{"compound": "amorphous HfO2 with 6.7 F per nm²", "system": "MoCl5 adsorbed on a full inhibitor layer of (dimethylamino)trimethylsilane (bound by SiMe3(NMe2) + F* → C2H6N* + SiC3H9F; 2.5 per nm²), less one molecule per cell,, 1.19 nm² cell", "method": "rev-vdW-DF2//r2SCAN+rVV10", "remark": "not checked against measurements; one patch of a glass that a learned potential made; the slab has a lower form", "molecular adsorption energy (negative if bound) [eV]": -1.29}
{"compound": "non-crystalline SiO2 with 4.1 surface OH groups per square nanometer", "system": "bis(ethylcyclopentadienyl)ruthenium adsorbed on a full inhibitor layer of octylphosphonic acid (bound by OctPO3H2 + OH* → PC8H18O3* + H2O; 4.1 per nm²), less one molecule per cell,, 1.45 nm² surface unit cell", "method": "optB88-vdW//r2SCAN+rVV10", "remark": "not checked against measurements; one patch of a glass that a learned potential made; the reference layer relaxed to a lower form; the slab has a lower form", "molecular adsorption energy (negative if bound) [eV]": -1.01}
{"compound": "bare Cu(111) surface", "system": "tris(dimethylamino)silane adsorbed on a full inhibitor layer of aniline (bound by aniline → C6H6N* + ½ H2; 5.4 per nm²), less one molecule per cell,, 1.48 nm² surface unit cell", "method": "r2SCAN+rVV10", "remark": "not checked against measurements", "molecular adsorption energy (negative if bound) [eV]": -0.56}
{"compound": "Cu2O(100) slab with 5.6 bridge-bonded OH per nm² (native Cu oxide model)", "system": "HfCl4 adsorbed on a full inhibitor layer of bis(dimethylamino)dimethylsilane (bound by SiMe2(NMe2)2 + H* → SiC4H12N* + C2H7N; 1.4 per nm²), less one molecule per cell,, 1.43 nm² surface unit cell", "method": "r2SCAN+rVV10", "remark": "not checked against measurements", "molecular adsorption energy (negative if bound) [eV]": -1.91}